DFT results

compound  space group  system  functional  result
ScBiO$_{2}$Te  I4mm, No. 107  biaxial ε$_{∥}$ = -2%, (110) plane  PET-OMAD-S (machine-learned potential)  elastic strain energy 8.615 meV per atom; direction-averaged in-plane stress σ$_{ip}$ (positive for tension) -3.898 GPa
molybdenum hemicarbide  Pbcn, No. 60  biaxial ε$_{∥}$ = +1%, (001) plane  PBE  atomic volume 12.6 Å³/atom